Computed values

formula; case; functional; remark; calculated Γ-point band gap of the product supercell [eV]
HfAl2O5 (amorphous); reaction Hf-O + NH3 → Hf-NH2 + H-O of one molecule with one Hf-O bond, at one 2.07 Å bond picked as typical, with the attacked Hf bonded to 7 O, and the leaving O to 1 Al and 2 Hf at angles of 109° and 114° to the bond; r²SCAN+rVV10; "a learned potential made the glass; the molecule splits at another bond first; the attacked bond doesn't fully break"; 4.25